[ωB97M-V/C-PCM//B3LYP-D4] aqueous reaction Si(OH)3-OH + HF2⁻ (Si–O bond scission), 2 added explicit waters, c(etchant) = 1 mol/L, along the associative path (remark: this method missed its lab check): free energy of the pre-reaction complex with respect to the isolated reactants at 25 °C = 1.2 kJ/mol, ΔG_TS1 relative to the sum of the isolated reactants (Si–F bond making, T = 25 °C) = 41.0 kJ/mol, ΔG(separated reactants → intermediate adduct) at 25 °C = 21.0 kJ/mol, ΔG(TS2, Si–O cleavage + H transfer) vs. separated reactants at 25 °C = 43.2 kJ/mol, ΔG of the product complex vs. separated reactants (25 °C) = -8.0 kJ/mol
[PBE0-D3(BJ)/SMD//B3LYP-D4] aqueous-phase scission of the germanium–silicon bond in Ge(OH)F2-SiH3 (a molecular model for SiGe) by the F⁻ ion, 3 added explicit waters, c(etchant) = 1 mol/L, along the associative path (remark: this method missed its lab check): free energy of the pre-reaction complex with respect to the isolated reactants at 25 °C = 21.7 kJ/mol, ΔG(separated reactants → intermediate adduct) at 25 °C = 1.4 kJ/mol, Gibbs energy of the second transition state relative to the separated reactants (Ge-O forms, Ge-Si breaks and H transfer, 25 °C) = 150.1 kJ/mol, ΔG of the product complex vs. separated reactants (25 °C) = -11.7 kJ/mol
[LC-ωPBE-D3(BJ)/SMD//B3LYP-D4] the aqueous cleavage of the Sn-O bond of SnF3-OSn(OH)3 (a cluster model of SnO2) by F⁻, 3 further explicit waters, etchant at 1 mol/L, a path on which the metal first binds the new group (remark: this method missed its lab check; includes the metal's uptake of water; the metal may hold too few waters; forms with a further bridge, which can be much lower, were left out): free energy of the pre-reaction complex with respect to the isolated reactants at 25 °C = -152.0 kJ/mol, Gibbs free energy of the first transition state (Sn-F bond formation and H transfer) relative to the separated reactants at 25 °C = -110.3 kJ/mol, intermediate free energy referenced to the free reactants (bond not yet broken, entering group other than water bonded to the metal, 25 °C) = -194.2 kJ/mol, ΔG of the product complex vs. separated reactants (25 °C) = -158.2 kJ/mol
[PBE0-D3(BJ)/SMD//B3LYP-D4] aqueous cleavage of the Si-Si bond of SiF-Si across the dimer of a nine-atom cage cut from Si(100) and capped with H (a cluster model of silicon) by water, 3 additional explicit water molecules, pure water, associative mechanism (remark: this method missed its lab check): free energy of the pre-reaction complex with respect to the isolated reactants at 25 °C = 20.0 kJ/mol, Gibbs free energy of the first transition state (Si-O bond formation and H transfer) relative to the separated reactants at 25 °C = 72.0 kJ/mol, ΔG of the first intermediate (adduct) vs. separated reactants at 25 °C = 58.5 kJ/mol, Gibbs energy change from the separated reactants to transition state 2 (Si–Si bond scission) at 25 °C = 67.9 kJ/mol, G(INT2) − G(separated reactants) at 25 °C (bond broken, new group on the center) = 57.4 kJ/mol, ΔG(TS3, 2 H transfers) vs. separated reactants at 25 °C = 57.1 kJ/mol
[ωB97M-V/C-PCM//B3LYP-D4] the aqueous cleavage of the Sc-N bond of ScF2(H2O)-NHSc(OH)2(H2O) (a cluster model of ScN) by HF, 3 further explicit waters, etchant at 1 mol/L, a path on which the metal first binds the new group (remark: this method missed its lab check; includes the metal's uptake of water; the metal may hold too few waters; forms with a further bridge, which can be much lower, were left out): free energy of the pre-reaction complex with respect to the isolated reactants at 25 °C = -118.6 kJ/mol, ΔG_TS1 relative to the sum of the isolated reactants (Sc–F bond making, T = 25 °C) = -100.3 kJ/mol, intermediate free energy referenced to the free reactants (bond not yet broken, entering group other than water bonded to the metal, 25 °C) = -163.2 kJ/mol, ΔG(TS2, Sc–N cleavage + H transfer) vs. separated reactants at 25 °C = -105.4 kJ/mol, ΔG of the product complex vs. separated reactants (25 °C) = -218.5 kJ/mol
[ωB97M-V/C-PCM//B3LYP-D4] aqueous cleavage of the Si-O bond of Si(OH)2-O in the ring Si(OH)2O(SiH2O) (a cluster model of strained SiO2) by HO2⁻ (keeping its O-O bond), 3 added explicit waters, c(etchant) = 1 mol/L, along the associative path (remark: this method missed its lab check): free energy of the pre-reaction complex with respect to the isolated reactants at 25 °C = -32.4 kJ/mol, ΔG_TS1 relative to the sum of the isolated reactants (Si–O bond making, T = 25 °C) = 3.4 kJ/mol, ΔG(separated reactants → intermediate adduct) at 25 °C = -53.8 kJ/mol, Gibbs free energy change ΔG on going from the separated reactants to the second TS (Si–O scission) at 25 °C = -52.4 kJ/mol, ΔG of the product complex vs. separated reactants (25 °C) = -104.1 kJ/mol
[ωB97M-V/SMD//B3LYP-D4] breaking of the Ti-O bond in a cluster model of TiO2, Ti(OH)F2-OTi(OH)3, on reaction with HCl in the aqueous phase, extra explicit H2O: 3, etchant: 1 mol/L, preassociated, pathway: metal binds incoming ligand first (remark: this method missed its lab check; includes the metal's uptake of water; the metal may hold too few waters; forms with a further bridge, which can be much lower, were left out): free energy of the pre-reaction complex with respect to the isolated reactants at 25 °C = -43.7 kJ/mol, intermediate free energy referenced to the free reactants (bond not yet broken, entering group other than water bonded to the metal, 25 °C) = -29.8 kJ/mol, Gibbs free energy change ΔG on going from the separated reactants to the second TS (Ti–O scission) at 25 °C = -5.8 kJ/mol, ΔG of the product complex vs. separated reactants (25 °C) = -28.2 kJ/mol
[ωB97M-V/C-PCM//B3LYP-D4] the aqueous cleavage of the Si-O bond of Si(C(CH3)3)(OH)2-OSiH3 (a cluster model of a low-k film or a silane's monolayer) by water, 3 further explicit waters, in pure water, associative path (remark: this method missed its lab check): free energy of the pre-reaction complex with respect to the isolated reactants at 25 °C = 10.7 kJ/mol, ΔG(separated reactants → intermediate adduct) at 25 °C = 125.5 kJ/mol, ΔG of the product complex vs. separated reactants (25 °C) = 28.9 kJ/mol
[r2SCAN-D4/SMD//B3LYP-D4] the aqueous cleavage of the Si-H bond of SiH2(GeH3)-H (a cluster model of SiGe) by NH2O⁻, 3 further explicit waters, etchant at 1 mol/L, associative path (remark: this method missed its lab check): free energy of the pre-reaction complex with respect to the isolated reactants at 25 °C = 28.4 kJ/mol, ΔG(separated reactants → intermediate adduct) at 25 °C = 7.3 kJ/mol, Gibbs energy change from the separated reactants to transition state 2 (Si–H bond scission accompanied by hydrogen transfer) at 25 °C = 60.7 kJ/mol, ΔG of the product complex vs. separated reactants (25 °C) = -52.4 kJ/mol
[ωB97M-V/C-PCM//B3LYP-D4] wet chemical oxidation of the Si-Si bond in silicon (cluster model SiH2F-SiH3) by aqueous ClO⁻, microsolvated by 3 additional H2O, c(etchant) = 1 mol/L, oxidation in multiple steps (remark: this method missed its lab check): free energy of the pre-reaction complex with respect to the isolated reactants at 25 °C = 33.0 kJ/mol, ΔG(separated reactants → intermediate adduct) at 25 °C = -11.0 kJ/mol, Gibbs energy of the second transition state relative to the separated reactants (Si-O forms, Si-Si breaks and O-Cl breaks, 25 °C) = 20.8 kJ/mol, ΔG of the product complex vs. separated reactants (25 °C) = -506.5 kJ/mol
[PBE0-D3(BJ)/SMD//B3LYP-D4] reaction in which H2O2 oxidizes the Si-Si bond of the silicon model cluster SiH(SiH3)2-SiH3 in water, single-step oxidation, etchant concentration 1 mol L⁻¹, no added explicit H2O (remark: this method missed its lab check): free energy of the pre-reaction complex with respect to the isolated reactants at 25 °C = 23.0 kJ/mol, activation Gibbs energy ΔG‡ with respect to separated reactants, 2 Si–O bonds forming as Si–Si and O–O bonds break, 25 °C = 164.8 kJ/mol, ΔG of the product complex vs. separated reactants (25 °C) = -438.9 kJ/mol
[PBE0-D3(BJ)/SMD//B3LYP-D4] aqueous oxidation of the Si-H bond of SiH2(CH3)-H (a cluster model of hydrogen-rich SiC or SiCO) by peracetic acid, microsolvated by 3 additional H2O, c(etchant) = 1 mol/L, oxidation in multiple steps (remark: this method missed its lab check): free energy of the pre-reaction complex with respect to the isolated reactants at 25 °C = 20.9 kJ/mol, ΔG_TS1 relative to the sum of the isolated reactants (Si–O bond making, T = 25 °C) = 121.4 kJ/mol, ΔG(separated reactants → intermediate adduct) at 25 °C = 111.3 kJ/mol, Gibbs free energy change from the separate reactants to transition state 2 (O–H bond formation, Si–H and O–O bond rupture, H transfer) at 25 °C = 126.6 kJ/mol, ΔG of the product complex vs. separated reactants (25 °C) = -406.2 kJ/mol
[PBE0-D3(BJ)/SMD//B3LYP-D4] the aqueous cleavage of the Si-N bond of Si(NHSiH3)2(NH2)-NHSiH3 (a cluster model of silicon nitride) by water (helped by NH3), 3 further explicit waters, etchant at 1 mol/L, associative path (remark: this method missed its lab check): free energy of the pre-reaction complex with respect to the isolated reactants at 25 °C = 14.9 kJ/mol, Gibbs free energy of the first transition state (Si-O bond formation and H transfer) relative to the separated reactants at 25 °C = 57.6 kJ/mol, ΔG of the first intermediate (adduct) vs. separated reactants at 25 °C = 59.9 kJ/mol, Gibbs free energy of the second transition state (H transfer) relative to the separated reactants at 25 °C = 60.2 kJ/mol, ΔG of the second intermediate vs. separated reactants (adduct, 25 °C) = 10.4 kJ/mol, ΔG‡ for H transfer via TS3 measured from the separated reactants at 25 °C = 56.8 kJ/mol
[r2SCAN-D4/SMD//B3LYP-D4] the aqueous cleavage of the Hf-O bond of HfF3-OSi(OH)3 (a cluster model of a silicate of Hf) by HF with H3O⁺, 3 further explicit waters, etchant at 1 mol/L, its parts already together, a path on which the metal first binds the new group (remark: this method missed its lab check; includes the metal's uptake of water; the metal may hold too few waters; forms with a further bridge, which can be much lower, were left out): free energy of the pre-reaction complex with respect to the isolated reactants at 25 °C = -59.8 kJ/mol, Gibbs free energy of the first transition state (Hf-F bond formation and H transfer) relative to the separated reactants at 25 °C = -27.0 kJ/mol, intermediate free energy referenced to the free reactants (bond not yet broken, entering group other than water bonded to the metal, 25 °C) = -72.6 kJ/mol, Gibbs free energy change ΔG on going from the separated reactants to the second TS (Hf–O scission) at 25 °C = -58.2 kJ/mol, ΔG of the product complex vs. separated reactants (25 °C) = -79.1 kJ/mol
[PBE0-D3(BJ)/SMD//B3LYP-D4] aqueous-phase scission of the silicon–oxygen bond in Si(OSiH3)F2-OSiH3 (a molecular model for SiO2) by the F⁻ ion, 4 added explicit waters, c(etchant) = 1 mol/L, along the associative path (remark: this method missed its lab check): free energy of the pre-reaction complex with respect to the isolated reactants at 25 °C = 23.7 kJ/mol, ΔG_TS1 relative to the sum of the isolated reactants (Si–F bond making, T = 25 °C) = 25.2 kJ/mol, ΔG of the first intermediate (adduct) vs. separated reactants at 25 °C = -4.1 kJ/mol, Gibbs energy of the Si–O bond-forming transition state (TS2) at 25 °C measured from the reactants at infinite separation = 21.5 kJ/mol, ΔG of the second intermediate vs. separated reactants (adduct, 25 °C) = 12.3 kJ/mol, ΔG(TS3, 3 H transfers) vs. separated reactants at 25 °C = 41.6 kJ/mol
[PBE0-D3(BJ)/SMD//B3LYP-D4] the aqueous cleavage of the Si-H bond of SiH3-H by water (helped by H3PO4), 3 further explicit waters, etchant at 1 mol/L, direct path with no adduct (remark: this method missed its lab check): free energy of the pre-reaction complex with respect to the isolated reactants at 25 °C = 26.5 kJ/mol, free energy change at 25 °C from the separate reactants to the transition state for Si-O bond making, Si-H bond breaking and 4 H transfers = 116.7 kJ/mol, ΔG of the product complex vs. separated reactants (25 °C) = -27.8 kJ/mol
[PBE0-D3(BJ)/SMD//B3LYP-D4] aqueous cleavage of the Zn-O bond of Zn(OH)(H2O)2-OZn(OH)(H2O)2 (a cluster model of an oxide of In, Ga, Zn or Sn, such as IGZO or ITO) by two HF, extra explicit H2O: 3, etchant: 1 mol/L, preassociated, pathway: metal binds incoming ligand first (remark: this method missed its lab check; includes the metal's uptake of water; the metal may hold too few waters; forms with a further bridge, which can be much lower, were left out): free energy of the pre-reaction complex with respect to the isolated reactants at 25 °C = -58.9 kJ/mol, ΔG_TS1 relative to the sum of the isolated reactants (Zn–F bond making, T = 25 °C) = -38.8 kJ/mol, Gibbs energy of the Zn–F bond-forming transition state (TS2) at 25 °C measured from the reactants at infinite separation = -38.5 kJ/mol, free energy of intermediate 2, with the bond unbroken and a new non-aqua ligand on the metal centre, relative to the isolated reactants at 25 °C = -65.3 kJ/mol, ΔG‡ for H transfer via TS3 measured from the separated reactants at 25 °C = -54.0 kJ/mol
[r2SCAN-D4/SMD//B3LYP-D4] the aqueous oxidation of the Si-H bond of SiH(GeH3)2-H (a cluster model of SiGe) by H2SO5, 3 further explicit waters, etchant at 1 mol/L, its parts already together, one-step oxidation (remark: this method missed its lab check): free energy of the pre-reaction complex with respect to the isolated reactants at 25 °C = 33.9 kJ/mol, Gibbs energy of the transition state relative to the separated reactants (Si-O forms, H-O forms, Si-H breaks, O-O breaks and H transfer, 25 °C) = 70.6 kJ/mol, ΔG of the product complex vs. separated reactants (25 °C) = -388.9 kJ/mol
[LC-ωPBE-D3(BJ)/SMD//B3LYP-D4] the aqueous cleavage of the Si-Si bond of Si(SiH3)F2-SiH3 (a cluster model of silicon) by water, 2 further explicit waters, in pure water, associative path (remark: this method missed its lab check): free energy of the pre-reaction complex with respect to the isolated reactants at 25 °C = 23.9 kJ/mol, Gibbs free energy of the first transition state (Si-O bond formation and H transfer) relative to the separated reactants at 25 °C = 65.0 kJ/mol, ΔG(separated reactants → intermediate adduct) at 25 °C = 34.8 kJ/mol, ΔG(25 °C) for separated reactants → TS2 (2 H transfers accompanying Si–Si cleavage) = 109.5 kJ/mol, ΔG of the product complex vs. separated reactants (25 °C) = -93.4 kJ/mol
[ωB97M-V/SMD//B3LYP-D4] HF2⁻-mediated Zr–O bond cleavage in the ZrF3-OSi(OH)3 cluster model of zirconium silicate in aqueous solution, 3 added explicit waters, c(etchant) = 1 mol/L, via initial addition of the new group to the metal (remark: this method missed its lab check; includes the metal's uptake of water; the metal may hold too few waters; forms with a further bridge, which can be much lower, were left out): free energy of the pre-reaction complex with respect to the isolated reactants at 25 °C = -88.9 kJ/mol, Gibbs free energy of the first transition state (Zr-F bond formation and H transfer) relative to the separated reactants at 25 °C = -56.3 kJ/mol, free-energy difference at 25 °C (first intermediate, with the bond intact and a non-water entering group attached to the metal, minus separated reactants) = -103.4 kJ/mol, Gibbs free energy of TS2 (Zr–F bond formation with H transfer) relative to the separated reactants at 25 °C = -68.3 kJ/mol, free energy of intermediate 2, with the bond unbroken and a new non-aqua ligand on the metal centre, relative to the isolated reactants at 25 °C = -111.2 kJ/mol, Gibbs free energy of the third intermediate (bond intact, new non-water ligand on the metal) relative to the separated reactants at 25 °C = -121.6 kJ/mol
[ωB97M-V/SMD//B3LYP-D4] the aqueous cleavage of the Sn-O bond of Sn(OH)3-OGa(OH)2(H2O) (a cluster model of an oxide of In, Ga, Zn or Sn, such as IGZO or ITO) by H3PO4, 3 further explicit waters, etchant at 1 mol/L, a path on which the metal first binds the new group (remark: this method missed its lab check; includes the metal's uptake of water; the metal may hold too few waters; forms with a further bridge, which can be much lower, were left out): free energy of the pre-reaction complex with respect to the isolated reactants at 25 °C = -76.1 kJ/mol, ΔG_TS1 relative to the sum of the isolated reactants (Sn–O bond making, T = 25 °C) = -56.0 kJ/mol, intermediate free energy referenced to the free reactants (bond not yet broken, entering group other than water bonded to the metal, 25 °C) = -111.3 kJ/mol, ΔG(separated reactants → TS2) for Sn–O bond cleavage with 2 transfers of H at 25 °C = -43.1 kJ/mol, ΔG of the product complex vs. separated reactants (25 °C) = -79.4 kJ/mol
[ωB97M-V/SMD//B3LYP-D4] aqueous oxalic acid attack breaking the Al-N bond of Al(OH)2(H2O)-NHAl(OH)2(H2O) (AlN cluster model), 3 added explicit waters, c(etchant) = 1 mol/L, via initial addition of the new group to the metal (remark: this method missed its lab check; includes the metal's uptake of water; the metal may hold too few waters; forms with a further bridge, which can be much lower, were left out): free energy of the pre-reaction complex with respect to the isolated reactants at 25 °C = -40.7 kJ/mol, ΔG_TS1 relative to the sum of the isolated reactants (Al–O bond making, T = 25 °C) = -13.5 kJ/mol, free-energy difference at 25 °C (first intermediate, with the bond intact and a non-water entering group attached to the metal, minus separated reactants) = -57.1 kJ/mol, free energy of intermediate 2, with the bond unbroken and a new non-aqua ligand on the metal centre, relative to the isolated reactants at 25 °C = -103.8 kJ/mol, G_rel of the 3rd TS (Al-N bond-breaking step, T = 25 °C, zero at isolated reactants) = -31.5 kJ/mol, ΔG of the product complex vs. separated reactants (25 °C) = -140.5 kJ/mol
[LC-ωPBE-D3(BJ)/SMD//B3LYP-D4] aqueous scission of the silicon–oxygen bond in Si(OSiH3)2(OH)-OSiH3 (a molecular model for SiO2) by H3PO4 in the presence of H3O⁺, with 3 extra water molecules treated explicitly, 1 mol L⁻¹ preassembled etchant, via an associative pathway (remark: this method missed its lab check): free energy of the pre-reaction complex with respect to the isolated reactants at 25 °C = 31.5 kJ/mol, ΔG_TS1 relative to the sum of the isolated reactants (Si–O bond making, T = 25 °C) = 60.9 kJ/mol, ΔG of the first intermediate (adduct) vs. separated reactants at 25 °C = 52.2 kJ/mol, Gibbs free energy of the second transition state (H transfer) relative to the separated reactants at 25 °C = 74.0 kJ/mol, ΔG of the second intermediate vs. separated reactants (adduct, 25 °C) = 70.8 kJ/mol, Int3 adduct free energy vs. free reactants (25 °C) = 66.0 kJ/mol
[PBE0-D3(BJ)/SMD//B3LYP-D4] aqueous-phase hydrolysis of the W-O linkage by water in the WO2(OH)-OWO2OH cluster representing WO3, hydrolysis in pure water, 2 additional explicit water molecules (remark: this method missed its lab check; includes the metal's uptake of water; the metal may hold too few waters; forms with a further bridge, which can be much lower, were left out): free energy of the pre-reaction complex with respect to the isolated reactants at 25 °C = -22.6 kJ/mol, ΔG of the product complex vs. separated reactants (25 °C) = 0.1 kJ/mol
[r2SCAN-D4/SMD//B3LYP-D4] aqueous cleavage of the Si-Si bond of SiH(OSiH3)(SiH3)-SiH3 (a cluster model of silicon's native oxide) by water (helped by NH3), 3 added explicit waters, c(etchant) = 1 mol/L, along the associative path (remark: this method missed its lab check): free energy of the pre-reaction complex with respect to the isolated reactants at 25 °C = 32.7 kJ/mol, Gibbs free energy of the first transition state (Si-O bond formation and H transfer) relative to the separated reactants at 25 °C = 36.4 kJ/mol, ΔG of the first intermediate (adduct) vs. separated reactants at 25 °C = 38.7 kJ/mol, Gibbs energy change from the separated reactants to transition state 2 (Si–Si bond scission) at 25 °C = 50.7 kJ/mol, G(INT2) − G(separated reactants) at 25 °C (bond broken, new group on the center) = 38.8 kJ/mol, ΔG‡ for H transfer via TS3 measured from the separated reactants at 25 °C = 31.6 kJ/mol
[LC-ωPBE-D3(BJ)/SMD//B3LYP-D4] the aqueous cleavage of the Ge-O bond of Ge(OH)3-OGe(OH)3 (a cluster model of GeO2) by oxalic acid, 3 further explicit waters, etchant at 1 mol/L, associative path (remark: this method missed its lab check): free energy of the pre-reaction complex with respect to the isolated reactants at 25 °C = 26.9 kJ/mol, ΔG_TS1 relative to the sum of the isolated reactants (Ge–O bond making, T = 25 °C) = 59.7 kJ/mol, ΔG of the first intermediate (adduct) vs. separated reactants at 25 °C = 37.0 kJ/mol, ΔG of the second intermediate vs. separated reactants (adduct, 25 °C) = 22.4 kJ/mol, G(TS3) − ΣG(isolated reactants) for Ge–O bond making with H transfer at 25 °C = 46.1 kJ/mol, Int3 adduct free energy vs. free reactants (25 °C) = 6.6 kJ/mol
[LC-ωPBE-D3(BJ)/SMD//B3LYP-D4] Si-Si bond breaking by HF in the presence of H3O⁺ in water for silicon modeled as a SiH(OH)2-SiH3 cluster, with 3 extra water molecules treated explicitly, 1 mol L⁻¹ preassembled etchant, via an associative pathway (remark: this method missed its lab check): free energy of the pre-reaction complex with respect to the isolated reactants at 25 °C = 16.8 kJ/mol, Gibbs free energy of the first transition state (Si-F bond formation and 2 H transfers) relative to the separated reactants at 25 °C = 69.5 kJ/mol, ΔG of the first intermediate (adduct) vs. separated reactants at 25 °C = 56.9 kJ/mol, Gibbs energy change from the separated reactants to transition state 2 (Si–Si bond scission) at 25 °C = 120.5 kJ/mol, G(INT2) − G(separated reactants) at 25 °C (bond broken, new group on the center) = 98.2 kJ/mol, ΔG of the product complex vs. separated reactants (25 °C) = -97.5 kJ/mol
[ωB97M-V/C-PCM//B3LYP-D4] the aqueous cleavage of the W-O bond of WO2(OH)-OWO2OH (a cluster model of WO3) by two HF, 3 further explicit waters, etchant at 1 mol/L, its parts already together, a path on which the metal first binds the new group (remark: this method missed its lab check; includes the metal's uptake of water; the metal may hold too few waters; forms with a further bridge, which can be much lower, were left out): free energy of the pre-reaction complex with respect to the isolated reactants at 25 °C = -31.9 kJ/mol, Gibbs free energy of the first transition state (W-F bond formation and H transfer) relative to the separated reactants at 25 °C = -40.0 kJ/mol, free-energy difference at 25 °C (first intermediate, with the bond intact and a non-water entering group attached to the metal, minus separated reactants) = -99.8 kJ/mol, Gibbs free energy of the second transition state (H transfer) relative to the separated reactants at 25 °C = -50.7 kJ/mol, free energy of intermediate 2, with the bond unbroken and a new non-aqua ligand on the metal centre, relative to the isolated reactants at 25 °C = -60.4 kJ/mol, G_rel of the 3rd TS (W-O bond-breaking step, T = 25 °C, zero at isolated reactants) = -34.7 kJ/mol
[ωB97M-V/SMD//B3LYP-D4] aqueous cleavage of the Ga-O bond of Ga(OH)2(H2O)-OSn(OH)3 (a cluster model of an oxide of In, Ga, Zn or Sn, such as IGZO or ITO) by H2O2 (keeping its O-O bond), 3 added explicit waters, c(etchant) = 1 mol/L, via initial addition of the new group to the metal (remark: this method missed its lab check; includes the metal's uptake of water; the metal may hold too few waters; forms with a further bridge, which can be much lower, were left out): free energy of the pre-reaction complex with respect to the isolated reactants at 25 °C = -66.5 kJ/mol, Gibbs free energy of the first transition state (Ga-O bond formation and H transfer) relative to the separated reactants at 25 °C = -41.3 kJ/mol, Gibbs free energy change ΔG on going from the separated reactants to the second TS (Ga–O scission) at 25 °C = -21.8 kJ/mol, ΔG of the product complex vs. separated reactants (25 °C) = -41.4 kJ/mol
[r2SCAN-D4/SMD//B3LYP-D4] wet-etch step in which F⁻ breaks the Si-N bond of SiF2-NH in ring SiF2NH(SiH2NH), a cluster representing silicon nitride, in water, 3 added explicit waters, c(etchant) = 1 mol/L, along the associative path (remark: this method missed its lab check): free energy of the pre-reaction complex with respect to the isolated reactants at 25 °C = 25.5 kJ/mol, ΔG_TS1 relative to the sum of the isolated reactants (Si–F bond making, T = 25 °C) = 27.3 kJ/mol, ΔG of the first intermediate (adduct) vs. separated reactants at 25 °C = -20.2 kJ/mol, Gibbs free energy of the second transition state (H transfer) relative to the separated reactants at 25 °C = -7.5 kJ/mol, ΔG of the second intermediate vs. separated reactants (adduct, 25 °C) = -14.7 kJ/mol, Int3 adduct free energy vs. free reactants (25 °C) = -15.1 kJ/mol
[PBE0-D3(BJ)/SMD//B3LYP-D4] the aqueous cleavage of the Hf-O bond of Hf(OH)3-OHf(OH)3 (a cluster model of HfO2) by water, 6 further explicit waters, in pure water, hydrolysis (remark: this method missed its lab check; includes the metal's uptake of water; the metal may hold too few waters; forms with a further bridge, which can be much lower, were left out): free energy of the pre-reaction complex with respect to the isolated reactants at 25 °C = -99.8 kJ/mol, Gibbs free energy of activation for Hf–O bond cleavage at 25 °C relative to the separated reactants = -48.3 kJ/mol, ΔG of the product complex vs. separated reactants (25 °C) = -77.8 kJ/mol
[LC-ωPBE-D3(BJ)/SMD//B3LYP-D4] aqueous oxidation of the Si-Si bond of Si(OH)-Si at a corner of a ten-atom cage cut from silicon and capped with H, as on a (111) face (a cluster model of silicon) by H2SO5, 3 more explicit waters, c(etchant) = 1 mol/L, etchant preassembled, oxidation in multiple steps (remark: this method missed its lab check): free energy of the pre-reaction complex with respect to the isolated reactants at 25 °C = 12.2 kJ/mol, ΔG(separated reactants → intermediate adduct) at 25 °C = 85.1 kJ/mol, free energy of the second transition state (formation of the Si-O bond, cleavage of the Si-Si and O-O bonds and 2 hydrogen transfers) with respect to the isolated reactants at 25 °C = 107.7 kJ/mol, ΔG of the product complex vs. separated reactants (25 °C) = -487.8 kJ/mol